Computed values

CuLaO₂ [P6₃/mmc] by TM (remark: doubtful) -> hole mass (harmonic mean over directions) 2.045 m_e
YNaSeTe [R3m] by r2SCAN meta-GGA -> hole mass (harmonic mean over directions) 0.428 m_e
CsKBi2O4 [C2] by r2SCAN meta-GGA -> hole mass (harmonic mean over directions) 1.941 m_e
Zn₂Hg₂MgSe₅ [I4̄m2] by r2SCAN+rVV10 -> hole mass (harmonic mean over directions) 0.213 m_e
RbSnInBr2Cl4 [C2] by GGA-PBEsol -> hole mass (harmonic mean over directions) 3.247 m_e, highest zone-centre vibration of the computed cell 238.5 cm⁻¹
HgPAs [R3m] by TASK -> hole mass (harmonic mean over directions) 0.281 m_e
YH₂S₂Cl [P2₁/m] by DFT-LDA -> hole mass (harmonic mean over directions) 0.871 m_e
AlKSi [P6̄m2] by AK13 (remark: doubtful) -> hole mass (harmonic mean over directions) 0.600 m_e
Mg2ZrTiN4 [P2/m] by TASK -> hole mass (harmonic mean over directions) 0.463 m_e
AlGa₂AsSe₂S [Cm] by DFT-LDA -> hole mass (harmonic mean over directions) 0.617 m_e, highest zone-centre vibration of the computed cell 493.1 cm⁻¹, energy of mixing from Ga2AlAsSe3 and Ga2AlAsS3 in the Cm structure -8.351 meV/atom
SnHgCuLiS₄ [I4̄] by r2SCAN meta-GGA -> hole mass (harmonic mean over directions) 0.445 m_e
SnSrN₂ [I4̄2d] by rSCAN -> hole mass (harmonic mean over directions) 0.746 m_e
Al4BP5 [R3m] by r2SCAN meta-GGA -> hole mass (harmonic mean over directions) 0.352 m_e
AlTlZnS₃Te [P1] by r2SCAN+rVV10 -> hole mass (harmonic mean over directions) 0.314 m_e
CuAuC8N6 [Cm] by rVV10 (remark: doubtful: it relaxed to a cell whose proportions differ from the given one's by over 8%) -> hole mass (harmonic mean over directions) 2.218 m_e, highest zone-centre vibration of the computed cell 2227 cm⁻¹, energy of mixing from CuC4N3 and AuC4N3 in the Ima2 structure 25.86 meV/atom
CdHgMgS₃ [Imm2] by mTASK -> hole mass (harmonic mean over directions) 0.546 m_e